ZrBaN2 in P4/nmm, No. 129 / r2SCAN meta-GGA / incompressibility 108 GPa
In3Te2 in P-3m1 / r2SCAN meta-GGA / V/N 32.8 A^3/atom
B20 AlPt / RPA on RPBE's orbitals, for r2SCAN's lowest face / surface energy γ (RPA) 1.80 J m-2
Pd4Y2P3 in I-4m2, No. 119 / r2SCAN meta-GGA / crystallographic density Dx 7.30 g/cc / formation energy with respect to competing phases 12 meV per atom / atomisation energy per atom 4.98 eV atom⁻¹ / D(EF) 0.20 per eV per atom
AlNb4C3 MAX phase, isolated Be solute atom / r2SCAN meta-GGA / solution energy of Be on the C site 0.67 eV / solution energy of Be on the C site at saturation 0.94 eV / ΔV per Be-for-C substitution 2.5 Å3
Se2O5 in P21/c, As on Se's site / r2SCAN+rVV10, against HSE06's band edges / ionization energy of the deepest defect level, measured from the nearer band edge 1.50 eV / depth of the impurity acceptor level above the top of the valence band 1.50 eV
PbGe7 in P-43m, (221) surface / r2SCAN meta-GGA / surface formation energy 0.91 J m-2
Al3Ga28AsO48 in P1, No. 1 / r2SCANh / magnetization M 0.00 μB per atom
barium metatantalate in P-31m, No. 162 / evGW0 from r2SCAN / minimum direct band gap (evGW0) 7.20 eV [experimental value: BaTa2O6 (tetragonal, P4/mbm): band gap = 3.8 eV]
Mo12WSc7O48 in P1, No. 1 / HSE06 hybrid DFT / theoretical smallest direct gap 1.46 eV
ScCuBaS3 in Cmcm, No. 63 / HSE06 hybrid DFT / HSE06 hole complexity factor 1.1 / HSE06 hole effective mass along the lightest direction 0.40 m_0 / HSE06-calculated hole mass mh along the highest-mass direction 1.79 m_0 / smallest HSE06 direct gap between the top two valence bands near the band edge 0.09 eV / assured Nv*K* for holes (HSE06) 1.1 / assured HSE06 hole DOS effective mass 0.81 m_0
(110)-oriented Ga2GeI8 surface in C2/m, No. 12 / r2SCAN+rVV10 / ionization potential (IP) 6.37 eV